Simulation summary

formula  symmetry  case  functional  remark  result  observed
AgCuCl6  R-3  at 3 GPa  GGA-PBEsol  -  cell volume per atom 19.6 Å^3/atom  -
AlAgMg2Te4  I-42m, tetragonal  biaxially strained by -1.5% in the (100) plane, cell otherwise fixed  DSH  -  computed Eg (direct) 3.065 eV  -
ordered Sn0.5Ge0.4Si0.1  Cm, monoclinic  -  SevenNet-0 (machine-learned potential)  -  heat of formation 0.06 eV per atom  -
Na2VS2F  C2/m  +2.25% shear strain between [010] and [100]  HISS  doubtful: the result may have an error that comes from the set-up or the analysis  largest single-site spin moment (m_max) 1.850 μ_B  -
AuFeY2  P4/mmm, tetragonal  +0.75% biaxial strain parallel to (001)  r²SCAN  doubtful  largest single-site spin moment (m_max) 2.698 μ_B; atomic orbital magnetic moment (most magnetic element) 0.036 μ_B; energy relative to the unstrained structure 1.161 meV atom⁻¹; half-trace of the in-plane stress tensor (compression negative) 1.043 GPa  -
Fe4V3  I4/mmm, tetragonal  +1% biaxial strain parallel to (001)  r²SCAN  doubtful  net spin moment 0.90 Bohr magnetons per atom  -
CoVSb  F-43m, cubic  uudd state  MGGAC  -  net spin moment 0.00 Bohr magnetons per atom  CoVSb (C1_b half-Heusler, F-43m): saturation moment per atom 0.06 μB
TiMgCl6  P3, trigonal  -  HSE06  -  cell volume per atom 25.0 Å^3/atom  -
Ni3In  Pm-3m  -  PBEsol+DMFT  -  highest long-lived on-site d-electron moment in the paramagnetic (PM) phase 0.199 μ_B; largest instantaneous d-shell moment m_inst 1.000 μ_B; mass enhancement factor 1.903  -
GeCl3  R-3  -  PBEsol0  -  computed electronic band gap 5.54 eV  -
Al5In2Sb6As  R3m, rhombohedral  -3% biaxial strain parallel to (0001)  GGA-PBEsol  -  energy relative to the unstrained structure 19.09 meV atom⁻¹; half-trace of the in-plane stress tensor (compression negative) -3.540 GPa  -
Ir5MoSi4  P4/mmm, tetragonal  -  GGA-PBEsol  -  heat of formation -0.42 eV per atom  -